Computed values

| compound | symmetry | system | method | electronic density of states near the Fermi level (within about 0.2 eV) [states/eV per atom] |
|---|---|---|---|---|
| CaIr2In7 | I4/mmm | - | optB88-vdW | 0.555 |
| HfSTe | R3̄m | 4 GPa | rev-vdW-DF2 | 0.286 |
| Co₂S | Cmcm | - | v2-sregTM | 0.914 |
| Hf6Si2BC | C2/m | - | r²SCAN | 0.475 |